First-principles data

With GFN1-xTB (tight binding), we obtain for Cu2ICl (P-4m2) (remark: doubtful: the cell and its end members may not have kept one structure) an energy of mixing ΔE_mix (reference states: CuI and CuCl, both in space group F-43m) of 18.03 meV per atom.